Simulation summary

Formula, Space group, System, Method, Remark, Result
pyrite-type O₂Sn, Pa3̄, Vac_Sn, r2SCAN with HSE06 band edges, further charges may be stable, E(4+/3+) - E_VBM 1.04 eV; E_CBM - E(4+/3+) 1.53 eV; E(3+/2+) - E_VBM 1.27 eV; E_CBM - E(3+/2+) 1.30 eV; E(2+/0) - E_VBM 1.54 eV; E_CBM - E(2+/0) 1.03 eV
C9H9NNaO7PS, P-1, -, r2SCAN+rVV10, -, calculated monolayer band gap 2.22 eV; calculated smallest direct gap of the isolated layer 2.22 eV
diamond-cubic Ge, Fd3̄m, "Bi_Ge, growth conditions giving the lowest defect formation energy", r2SCAN with HSE06 band edges, -, "formation energy (charge +1, Fermi level at VBM) 0.97 eV; formation energy (charge 0, Fermi level at VBM) 1.73 eV; formation energy (charge -1, Fermi level at VBM) 2.73 eV"
Mg₂O₄Si, P3̄m1, "(0001) face, a half-occupied layer of Mg termination above O", DFT (r2SCAN), -, surface energy γ 2.07 J m-2
Ca3Al2As4, C2/c, "(110) surface, ending in As over Al", DFT (r2SCAN), -, outward shift δz of outer As atoms with respect to mid-slab 0.18 Å
AlAsCdSe, R3m, "Vac_Se, growth conditions giving the lowest defect formation energy", r2SCAN+rVV10 with HSE06 band edges, -, defect formation enthalpy with the Fermi energy at midgap 1.11 eV
zinc-blende AsGa, -, Se_As–Se_As, DFT (r2SCAN), -, "lowest calculated energy vs. the NN pair (charge +2, separation 5.67 Å) -0.08 eV"
Mg₁₇Y₂, R3̄m, "(011̄2) face, a half-occupied layer of Mg termination above 3 Mg and 3 Mg", DFT (r2SCAN), -, surface energy γ 0.87 J m-2